Crystal; System; Method; Remark; Ga 2p binding energy relative to the average for gallium in the defect-free film [eV]
amorphous InGaZnO4 (cooled at 270 K/ps); "Ga atom (with a share of the trapped electrons; neighbours O at 1.89, 1.89 and 1.95 Å; nearest metal Zn at 2.53 Å; 1.45 Å from the defect) at an O vacancy (charge 0; the missing O was bonded to 1 In, 1 Ga and 2 Zn; nearest metals Ga at 1.5 Å, Zn at 1.8 Å, In at 2.3 Å, Zn at 2.6 Å and Ga at 3.4 Å)"; HSE06 ΔSCF on r2SCAN geometries; "not checked against measurements; a learned potential made the glass; the structure isn't a minimum in HSE06; includes a lasting rearrangement of the glass"; -1.00